{"formula": "trigonal Pt2Al3", "sg": "P-3m1, trigonal", "xc": "RPBE + Boltzmann transport", "remark": "the same calculation in r2SCAN missed its lab check", "electrical resistivity due to phonon scattering at 295 K, current along a [micro-ohm cm]": 5.82, "electrical resistivity due to phonon scattering at 295 K, current along c [micro-ohm cm]": 10.4, "average electrical resistivity over crystal directions at 295 K, phonon scattering only [micro-ohm cm]": 6.81}
{"formula": "polar orthorhombic (Pca21) Hf0.5Zr0.5O2 with Ga on 6.25% of the cation sites and compensating vacancies on 1.56% of the O sites", "case": "(001) film at -1% biaxial strain, one quasi-random Hf15Zr15Ga2O63 cell, uniform polarization reversal through the tetragonal structure", "xc": "HSE06 on r2SCAN+rVV10 geometries", "calculated bandgap (at the transition state) [eV]": 5.21}